First-principles data

- YAgOTe in R3m: DFT-PBE (remark: doubtful: it includes the strain energy of another functional's geometry) formation energy -1.39 eV per atom
- corundum-type Tl<sub>2</sub>O<sub>3</sub>: DFT-PBEsol (remark: doubtful: it includes the strain energy of another functional's geometry) formation energy -0.72 eV per atom [measured: Tl2O3 (Mn2O3 type (D5_3), Ia-3): formation enthalpy = -394.6 kJ/mol (298 K)]
- ordered Ta<sub>0.25</sub>Nb<sub>0.75</sub>C in Pmm2: DFT-PBE (remark: doubtful: it includes the strain energy of another functional's geometry) formation energy -0.57 eV per atom
- NbSeTe, two-dimensional (2D) nanosheet: DFT-PBE formation energy -0.61 eV per atom
- Ta<sub>2</sub>O<sub>5</sub> in Cmmm: SevenNet-0+D3(BJ) (machine-learned potential) formation energy -2.87 eV per atom [measured: Ta2O5 (phase not stated): formation enthalpy = -3.094 eV/atom (298 K)]
- KLaGeO<sub>4</sub> in P4/nmm: MACE-MPA-0 (machine-learned potential) formation energy -2.47 eV per atom
- Mg<sub>4</sub>PbP<sub>2</sub>Sb<sub>2</sub> in P4/mmm: MACE-MPA-0 (machine-learned potential) formation energy -0.24 eV per atom
- Ta<sub>9</sub>Mn<sub>2</sub>Os<sub>4</sub> in Cmm2: DFT-PBE formation energy -0.24 eV per atom
- TaMoO<sub>4</sub> in P-42<sub>1</sub>m: DFT-PBEsol formation energy -2.38 eV per atom
- TaRuS4 in P21/c: DFT-PBE formation energy -0.49 eV per atom
- SnGeSi<sub>2</sub>O<sub>8</sub> in Pm: DFT-r2SCAN formation energy -2.29 eV per atom
- Gd<sub>4</sub>Zn<sub>3</sub>Si<sub>5</sub> in P-6m2: PBE+U formation energy -0.62 eV per atom
- Cu<sub>3</sub>Al in Pmmm: DFT-PBEsol formation energy -0.15 eV per atom [measured: Cu3Al (phase not stated): formation enthalpy = -16.8 kcal/mol, or -0.182 eV/atom (298 K)]
- LiBe2CdGe in P4/nmm: DFT-PBEsol (remark: doubtful: it includes the strain energy of another functional's geometry) formation energy 0.31 eV per atom
- HfNb<sub>3</sub>N<sub>4</sub> in R-3m: DFT-PBEsol formation energy -1.41 eV per atom
- ordered InP<sub>0.25</sub>As<sub>0.75</sub> in I2<sub>1</sub>2<sub>1</sub>2<sub>1</sub>: PET-OMat-S (machine-learned potential) formation energy -0.23 eV per atom
- Al<sub>3</sub>Sn in P6<sub>3</sub>/mmc: DFT-PBE (remark: doubtful: it includes the strain energy of another functional's geometry) formation energy 0.16 eV per atom
- In<sub>2</sub>GaP<sub>3</sub> in Cm: MACE-MPA-0 (machine-learned potential) formation energy -0.28 eV per atom
- LiO<sub>3</sub>Cl in P2<sub>1</sub>/m: PBEsol+D3 (remark: doubtful: it relaxed to a cell whose proportions differ from the given one's by over 8%) formation energy -0.89 eV per atom [measured: LiO3Cl (phase not stated): formation enthalpy = -88.2 kcal/mol, or -0.765 eV/atom (298 K)]
- Pt<sub>3</sub>Pd<sub>2</sub>Ge<sub>2</sub>Si<sub>3</sub> in Cmmm: TPSS (remark: doubtful: it includes the strain energy of another functional's geometry) formation energy -0.25 eV per atom
- CaAl2TiO6 in P4/mmm: SCAN (remark: doubtful: it includes the strain energy of another functional's geometry) formation energy -2.98 eV per atom
- SbI<sub>4</sub> in Imma: vdW-DF formation energy -0.52 eV per atom
- Be3ZnSSe3 in R3m: PET-OMat-S (machine-learned potential) formation energy -0.80 eV per atom
- CoCuAl<sub>2</sub> in P4/mmm: LAK (remark: doubtful: it includes the strain energy of another functional's geometry) formation energy -0.30 eV per atom
- NbMoN<sub>2</sub> in R-3m: WC (remark: doubtful: it includes the strain energy of another functional's geometry) formation energy -0.69 eV per atom
- TiTaSi2 in Pmm2: PET-OMAD-S (machine-learned potential) (remark: doubtful: it relaxed to a cell whose proportions differ from the given one's by over 8%) formation energy -0.48 eV per atom
- HfZr<sub>2</sub>GeO<sub>8</sub> in Amm2: LAK (remark: doubtful: it includes the strain energy of another functional's geometry) formation energy -3.21 eV per atom
- RbAu<sub>3</sub>Se<sub>2</sub> in P-3m1: vdW-DF-cx (remark: doubtful: it relaxed to a cell whose proportions differ from the given one's by over 8%) formation energy -0.31 eV per atom
- Re<sub>2</sub>W<sub>3</sub>S<sub>5</sub>Se<sub>5</sub> in Cm: PBE+D3(BJ) formation energy -0.57 eV per atom
- ordered Hf<sub>0.5</sub>Ti<sub>0.5</sub>S<sub>2</sub> in P-4m2: DFT-r2SCAN formation energy -1.33 eV per atom
- HgPbO<sub>3</sub> in R32: DFT-r2SCAN formation energy -0.70 eV per atom
- Ga4P2AsSb in Cm: vdW-DF formation energy -0.31 eV per atom